DFT results

When CoH5KLi (Amm2) is calculated with r²SCAN, the density ρ is 2.10 g/cc, the ΔE vs. competing phases is 66 meV per atom and the E_coh is 2.61 eV atom⁻¹.
When Li3N3O8 (P1) is calculated with r²SCAN+D4, the E_form is -1.0 eV atom⁻¹.